Calculated properties

Within r2SCAN+rVV10, a neutral Cs vacancy in Cs2PdTeO6 [P-3m1] (30-atom cell, from the pure elements) (remark: doubtful: it includes the strain energy of another functional's geometry) is found to have an E_f of 6.08 eV.

A (100)-oriented surface of AgCuZn₂ [I-4m2] (5.6 Å thin film) was studied in DFT (LDA) (remark: doubtful: it includes the strain energy of another functional's geometry), where its surface energy per unit area equals 1.45 J/m2.

A (11-20)-oriented surface of Pt₂AgCu₄ [R3m] (6.7 Å thin film) was studied in BEEF-vdW, where its E_vac − EF equals 4.80 eV.

A neutral native calcium interstitial in CaRuO₄ [I4₁/amd] (calculated in a cell of 48 atoms) was studied in r2SCAN+rVV10, where its total spin moment per cell equals 0.000 Bohr magnetons and its largest atomic spin magnetic moment equals 0.883 Bohr magnetons.